DFT results

Compound  Symmetry  Theory  Result
ScSnTe3  P21/m  r²SCAN+rVV10  unscreened plasma energy of the conduction electrons 1.78 eV; minimum unscreened ħω_p over polarizations 1.07 eV; ħω of the lowest plasmon 16.17 eV; total solar absorptance of an opaque surface 58 %; visible light transmittance of a 10 nm film 30 %; spectral extent of optical hyperbolicity 0.02 eV
CaGe3S4  Cmcm, No. 63  r²SCAN  average Bader charge of Ca 1.53 e; average Bader charge of Ge 0.88 e; average Bader charge of S -1.04 e
LiCeBiS4  Imma, No. 74  r²SCAN+rVV10 shifted to the HSE06 gap  calculated blueshift of the absorption onset from the bandgap 0.24 eV; photon energy at which the direct absorption coefficient reaches 10 μm⁻¹ 2.62 eV; optical absorption coefficient for vertical transitions at a wavelength of 589 nm 5.8 per μm; η_max of an ideal 0.5 μm thick solar cell (direct transitions only) 23.8 %
Rb3Np2O5F2  I4/mmm  r²SCAN shifted to the HSE06 gap  RI at 589 nm (polarization ⊥ c) 2.08; refractive index along the c axis at 589 nm 1.83
Sc7Pd2TeSe  Imm2, No. 44  r²SCAN  bare plasma frequency ωpl 2.04 eV; √⟨v_F²⟩ 2.00 ×10⁵ m/s; electrical resistivity times electron MFP 25.4 ×10⁻¹⁶ Ω m²; smallest principal plasma frequency 0.84 eV; highest plasma frequency ωp in any direction 3.23 eV; electrical resistivity times electron mean free path (ρ·λ) for transport along the best axis 10.6 ×10⁻¹⁶ Ω m²
MgCoNi  Imma, No. 74  r²SCAN  Mg-site Vzz 0.12 ×10²¹ V/m²; Mg quadrupolar asymmetry parameter ηQ 0.48; absolute value of the nuclear quadrupole coupling constant of magnesium 0.584 MHz; Mg NQR frequency ν_NQR (highest line) 0.168 MHz; Co-site Vzz -5.03 ×10²¹ V/m²; Co quadrupolar asymmetry parameter ηQ 0.38
K4Au7Ge2  R-3m, No. 166  r²SCAN  imaginary part of the interband dielectric function at 0.5 eV 23; imaginary part of the interband dielectric function at 0.75 eV 14; imaginary part of the interband dielectric function at 1 eV 11; imaginary part of the interband dielectric function at 1.25 eV 14; imaginary part of the interband dielectric function at 1.5 eV 13; imaginary part of the interband dielectric function at 2 eV 13
TlEu2Se3  Immm, No. 71  r²SCAN+rVV10  Tl 6s PDOS at EF (states/eV/Tl atom) 0.26; Tl 6p PDOS at EF (states/eV/Tl atom) 0.039; Eu 5d PDOS at EF (states/eV/Eu atom) 0.079; Eu 4f PDOS at EF (states/eV/Eu atom) 2.81; Se 4p PDOS at EF (states/eV/Se atom) 0.25